Calculated properties

compound	symmetry	system	theory	remark	magnetic moment [μB/atom]
FeCoB2	Pmn21	-	DFT (PBE)	-	0.3
MnZnS2	P3m1, no. 156	(11-20) surface plane, 5.8 Å thick film	HSE06 hybrid DFT	not the ground state	1.2
2H-vanadium ditelluride	P63/mmc, no. 194	sheet, 4-layer	rev-vdW-DF2	-	0.3
MoCoSi	F-43m, no. 216	-	DFT (PBE)	-	0.3
MoW2Fe3Ge2	Pmmm, no. 47	-	rSCAN	-	0.9
SrFe2As2	I4/mmm	(101) surface, 3.8 Å film	DFT-LDA	-	0.8
VSnS2Se2	Pm	-	DFT-LDA	-	0.1
YCrO4 (yttrium chromate(V))	I41/a, no. 88	(001) surface plane, 11.1 Å thick film	DFT (PBEsol)	-	0.2
VNbS4	Pm, no. 6	sheet, 2-layer	PBE+D3(BJ)	-	0.3
MnPtS4	P2/m, no. 10	sheet, 2-layer	DFT-LDA	-	0.5
ScBi2FeO6	R3, no. 146	-	DFT (PBE)	not the ground state	0.5
CdI2-type iron(II) iodide	-	sheet, 2-layer	DFT (PBEsol)	-	1.3